First-principles data

When a surface Hf atom (bonded to 6 O, and to O of the adsorbate; 3.1 Å below the adsorbate-free surface's top heavy atom) beside the adsorbed product of the step O-HfCl3* + H2O → O-HfCl2(OH)* + HCl (earlier: HfCl4 binds at O-H and loses Cl as HCl) on amorphous HfO₂ surface with OH at an areal density of 6.7 nm⁻² (surface coverage 0.84 nm⁻²) is calculated with r2SCAN+rVV10 (remark: one small patch, and a learned potential made the glass; the product may have lower forms), the minimum Hf–O bond length is 2.07 angstrom, the maximum Hf–O bond length is 2.22 angstrom and the Hf–O bond length to the adsorbate is 2.25 angstrom. We ran optB88-vdW//rev-vdW-DF2 on the reaction Ir(acac)(CO)2* + O* → Ir(CO)2* + CH3C(O)2CHC(CH3)O* on Ir(211) (acac: acetylacetonate) (remark: the same calculation in rev-vdW-DF2 missed its lab check; the saddle is only one stage's, and another may be higher; DFT didn't follow the whole path; the saddle is mainly another motion than the bond's breaking) and found that its activation energy relative to the separately adsorbed reactants is 2.37 eV. When V (single atom) / free-standing pristine 1L 1T-ZrS₂ is calculated with RPBE on r2SCAN+rVV10 geometries (remark: the same calculation in r2SCAN+rVV10 missed its lab check; may not be converged), the E_sheet + E_free atom − E_sheet+atom at the most stable site is 3.67 eV and the energy at the penetration transition state, referenced to the free atom is -1.51 eV. When C on O's site in MgAl2O4 spinel (Fd-3m) is calculated with r2SCAN with HSE06 band edges (remark: an unsure finite-size correction; the host's gap may be too narrow), the E(3+/4+) - E_VBM is 1.98 eV and the E_CBM - E(3+/4+) is 5.20 eV. When Ti_ad on free-standing ML 2H-MoS₂ is calculated with rev-vdW-DF2, the favored charge state with the Fermi energy at the gap centre is 0.00 e. When an H atom (neighbours In at 1.98 Å (which has 5 O), In at 2.00 Å (5 O); nearest O at 2.46 and 2.60 Å) at an O vacancy holding one H (charge 0; as H on metal; the missing O was bonded to 1 In and 2 Ga; nearest metals Ga at 1.8 Å, Ga at 1.9 Å, In at 2.2 Å, Ga at 3.5 Å and Ga at 3.8 Å) in a-In–Ga–Zn–O with cation ratio In:Ga:Zn = 2:3:1 is calculated with DFT-r2SCAN (remark: a learned potential made the glass; this form is never the stable one in HSE06), the atomic s spin population ρ_s in the PAW sphere is 0.020 electrons. When a Zn atom (bonded to 3 O at 1.85 to 1.91 Å) in amorphous InGaZnO4 of low density (5.24 g/cm³) (defect-free, quenched sample 1) is calculated with LAK on r2SCAN geometries (remark: such values missed their lab check; a learned potential made the glass), the ⁶⁷Zn C_Q is 53.5 MHz. We ran ωB97X-V on the transition state of the gas-phase protolysis WF6 + HCOOH → W(HCOO)F5 + HF (singlet path) and found that its H-F distance (forming bond) is 0.97 angstrom and its Mayer bond order of the incipient H···F bond is 0.86. We ran B2GP-PLYP-D3(BJ)//ωB97X-D3(BJ) on the gas-phase dissociation Al(NEt2)3 → Al(NEt2)2 + NEt2 (remark: not checked against measurements) and found that its D_0 is 3.97 eV. We ran PBEsol ΔSCF on r2SCAN+rVV10 geometries on a surface Ru atom (bonded to 9 Ru, and to 2 O of the adsorbate; 0.1 Å above the adsorbate-free surface's top heavy atom) beside the adsorbed product of the step RuO4 → RuO3* + O* on bare (0001)-oriented ruthenium surface (surface coverage 0.99 nm⁻²) (remark: its lab check passed, but had no case like this; the product may have lower forms) and found that its Ru 3d5/2 core-level binding energy relative to E_F (calibrated against one experimental peak) is 280.02 eV and its Ru 3d5/2 CLS relative to the substrate component is 0.02 eV. When a Zn atom (bonded to 4 O; 2.30 Å from the defect) at interstitial H (charge -1; as a hydroxyl; nearest metals Zn at 2.3 Å, Zn at 2.3 Å, Ga at 2.5 Å, Ga at 2.8 Å and In at 3.0 Å) in amorphous In-Ga-Zn oxide (In:Ga:Zn = 1:1:2) is calculated with DFT-r2SCAN (remark: such values missed their lab check; a learned potential made the glass; metals trap two of the electrons, and in HSE06 such forms are almost never as stable as charge +1), the ⁶⁷Zn C_Q is 18.1 MHz and the quadrupolar asymmetry is 0.43. When a shorted capacitor of wurtzite AlN (0001) between N-ended HfN(111) electrodes (8 cation planes thick, rock-salt HfN strained to fit the film, abrupt single-domain model) is calculated with PBEsol in Quantum ESPRESSO on r2SCAN+rVV10 geometries (remark: the same calculation in HSE06 missed its lab check), the Schottky barrier for electrons Φ_Bn (P away from the contact) is 0.77 eV, the Φ_n (P pointing toward the interface) is 2.35 eV, the hole barrier height for polarization directed away from the interface is 3.47 eV and the p-type Schottky barrier with polarisation pointing towards the interface is 1.90 eV. We ran r2SCAN+rVV10 on polar o-HfO₂ with 6.25% of the cations replaced by Si (zero pressure, one Hf₃₀Si₂O₆₄ SQS) and found that its direction-averaged clamped-strain static permittivity is 23.5, its ε_a at fixed strain (static, long axis) is 18.5, its κ along b (static, fixed strain) is 25.9 and its polar-axis (c) static dielectric constant, strain-clamped is 26.1. When the gas-phase silylation reaction SiHCl₃ + SiH₄ → SiH₃SiCl₃ + H₂ is calculated with transition-state theory with Eckart tunneling on PBE0-D3(BJ)//ωB97X-D3(BJ) (remark: not checked against measurements), the log10 k_HPL at 100 °C (k in cm³/molecule/s) is -49.3, the log10 k_HPL at 200 °C (k in cm³/molecule/s) is -41.8, the log10 k_HPL at 300 °C (k in cm³/molecule/s) is -36.8 and the log10 k_HPL at 400 °C (k in cm³/molecule/s) is -33.3. We ran PBE0-D3(BJ)//ωB97X-D3(BJ) on the gas-phase ligand-exchange reaction TiBr₄ + Al(CH₃)₃ → Ti(CH₃)Br₃ + Al(CH₃)₂Br (remark: not checked against measurements) and found that its H(TS) − ΣH(isolated starting reactants) at 298 K for step 2 of 2 on the singlet path is -12.5 kJ/mol. We ran HSE06 on r2SCAN+rVV10 geometries on Al₀.₆₇Sc₀.₃₃N with dual cation substitution by Zn (4.17%) and Ti (4.17%) in the layered-hexagonal (h-BN-type) phase, layers held planar (zero pressure, one Al₂₈Sc₁₆Ti₂Zn₂N₄₈ SQS) (remark: not checked against measurements) and found that its highest occupied level relative to that of the wurtzite phase, aligned at the anions is 0.96 eV and its ΔCBM vs. wurtzite, anion alignment is -0.38 eV. We ran r2SCAN+rVV10 on C (carbon) (P6₃/mmc) (graphite-type structure, uniaxial tension along [10-10], all other stress components relaxed) and found that its shortest interatomic distance d(C–C) at the highest stress for pairs that were neighbours before straining is 1.43 angstrom and its length of the longest original C–C bond at the stress maximum is 1.78 angstrom. When Y3Ru (Pnma) (r2SCAN structure, axes c < a < b) is calculated with r2SCAN with spin–orbit coupling + Boltzmann transport with a constant mean free path (remark: the same calculation in r2SCAN missed its lab check), the n_H(295 K) from the magnitude of the mean Hall coefficient is 1.97 ×10²² cm⁻³ and the carrier Hall mobility normalised to a mean free path of 1 nm at 295 K is 0.857 cm²/(V s). We ran LDA + Kubo-Greenwood on PBEsol geometries on Ru₈₀B₂₀ in amorphous form (melt-and-quench structure, atoms held fixed) (remark: the same calculation in r2SCAN missed its lab check on glasses; a learned potential made the glass) and found that its ρ_res is 100 uOhm cm. When the etch step (*Si)2(*SiBr)SiBr → the surface without it + SiBr2(g) (SiBr2 leaving, with its neighbour's Br; once the site has reacted with 1 Br2) on clean Si(100)-p(2×2) with buckled dimers (simulation cell with a 1.18 nm² cross-section parallel to the surface) is calculated with rev-vdW-DF2//r2SCAN+rVV10 (remark: r2SCAN+rVV10 missed its lab check on barriers; a higher saddle may lie on the way; for the first to leave a perfect terrace; it's only for a move to another site; the saddle covers only part of the step; the saddle may be that of another motion), the energy barrier is 2.83 eV, the energy barrier of the back reaction from the adsorbed products is 0.37 eV and the maximum energy climb along the path through desorption, from any state to a later one is 4.82 eV. We ran a collision-limit estimate on ωB97M(2)//PBE0-D3(BJ) on the gas-phase reaction SnCpMe3 → SnCpMe2 + Me (remark: not checked against measurements) and found that its upper-limit estimate of log10(k_∞ / s⁻¹) at T = 200 °C is -13.9, its upper-limit estimate of log10(k_∞ / s⁻¹) at T = 300 °C is -8.3 and its upper-limit estimate of log10(k_∞ / s⁻¹) at T = 400 °C is -4.3. When dissociation of adsorbed Al(C₂H₅)₃F into Al(C₂H₅)₃* and F* on Al-terminated RuAl(100) is calculated with RPBE//rev-vdW-DF2 (remark: this method puts whole depositions too far uphill), the energy of reaction with all species adsorbed separately is 0.29 eV. When the reaction Hf(OiPr)4 → C12H27HfO4* + H* (by C-H scission; Hf(OiPr)4 = tetraisopropoxohafnium) at a full inhibitor layer of aniline (bound by aniline → C6H6N* + ½ H2; 5.4 per nm²) on Cu (111), bare (surface cell area 1.48 nm², p = 10 Pa) is calculated with transition-state theory on rev-vdW-DF2//r2SCAN+rVV10 (remark: not checked against measurements; a higher saddle may lie on the way; a surface atom is drawn up, over an unknown barrier; an unconfirmed saddle; the inhibitors move aside, over an unknown barrier; with estimated vibrations), the E_a(from adsorbed state, 250 °C) in the Arrhenius rate law is 2.42 eV, the log10(k/s⁻¹) from the adsorbed state at 250 °C is -11.4, the log10 of the reverse rate constant in s⁻¹ at 250 °C is 8.3 and the base-10 logarithm of the reactive sticking coefficient, 250 °C is -25.3. When the (C_O–Cuᵢ) defect complex in alpha-quartz silicon dioxide (charge +1, spin 1, about C1 symmetry, nucleus: Cu with 1 C at 1.90 Å and 3 O at 2.05 to 2.11 Å, part of the defect, 1.9 Å from the atom with the most spin) is calculated with PBEsol on HSE06 geometries (remark: not checked against measurements; the ground state is unsure), the C_Q(⁶³Cu) is -34.7 MHz. We ran ωB97M-V//ωB97X-D3(BJ) on the gas-phase dissociative electron attachment e⁻ + Mo(NtBu)2(OH)2 → Mo(NtBu)2(OH) + OH⁻ (remark: not checked against measurements) and found that its thermodynamic threshold (T = 0 K) is 2.58 eV. We ran r2SCAN with HSE06 band edges on the point defect Crᵢ in zinc-blende gallium(III) phosphide (F-43m) (under the most favourable growth conditions for the dopant, Δμ_Cr = -0.14 eV relative to the elemental phase) (remark: a lower state may be missing; not checked against measurements) and found that its defect formation energy at the valence band maximum (q = +2) is 0.98 eV, its defect formation energy at the valence band maximum (q = +1) is 1.11 eV, its defect formation energy at the valence band maximum (q = 0) is 3.11 eV, its defect formation energy at the valence band maximum (q = -1) is 5.36 eV and its ΔH_f (E_F = E_VBM + E_g/2) is 2.24 eV. When SrTiO₃ perovskite ((001) film at +1% biaxial strain, space group Ima2, pseudocubic axes a ≤ b) is calculated with DFT (LDA) (remark: not checked against measurements; its symmetry isn't settled), the lattice parameter a is 3.892 angstrom, the b is 3.892 angstrom, the unit-cell edge length c is 3.824 angstrom, the V_f.u. is 57.93 Å3 and the average bond angle at the anions bridging octahedra is 169.5 deg. We ran RPBE on rescaled r2SCAN geometries on a free-standing 1.13 nm thick (112) film of NbAs (niobium monoarsenide) (I4₁md) ([1-10] transport at 300 K, 10 atomic planes, top and bottom surfaces differ, upper one terminated by Nb) (remark: not checked against measurements; functionals differ widely on its moments) and found that its ballistic conductance per unit width at E − E_F = -0.2 eV is 1.48 G₀/nm, its ballistic conductance per unit width at E − E_F = -0.1 eV is 1.88 G₀/nm, its ballistic conductance per unit width at E − E_F = +0.1 eV is 2.26 G₀/nm and its ballistic conductance per unit width at E − E_F = +0.2 eV is 2.88 G₀/nm. When As on Al's site in alpha-Al2O3 (R-3c) (charge -1, spin 1/2, about C3 symmetry, nucleus: As with 3 O at 1.98 Å, part of the defect and with the most spin) is calculated with PBEsol on HSE06 geometries, the quadrupole coupling constant e²qQ/h of ⁷⁵As is -348 MHz and the net unpaired spin inside the atomic Voronoi polyhedron is 0.606 electrons. We ran ωB97X-D3(BJ) on gaseous RuO2⁻ (doublet, anion of: ruthenium dioxide) and found that its Ru–O distance (center to ligand) is 1.694 angstrom and its O–Ru–O interatomic angle is 155 deg. We ran optB88-vdW//r2SCAN+rVV10 on tetrakis(dimethylamido)hafnium adsorbed on a full inhibitor layer of butyltrihydroxysilane (bound by Si(nBu)(OH)3 + NH2* → SiC4H11O3* + NH3; 3.4 per nm²) on amorphous Si₃N₄ surface with 4.3 NH₂ nm⁻² and 4.3 NH nm⁻² (cell footprint 1.16 nm²) (remark: not checked against measurements; one patch of a glass that a learned potential made; the slab has a lower form) and found that its molecular ΔE_ads (negative for binding) is -1.08 eV. We ran ωB97M-V//ωB97X-D3(BJ) on the gas-phase dissociative ionization e⁻ + Bi(vinyl)3 → Bi(vinyl)2 + C2H3⁺ + 2 e⁻ (remark: not checked against measurements) and found that its thermodynamic threshold (T = 0 K) is 10.85 eV.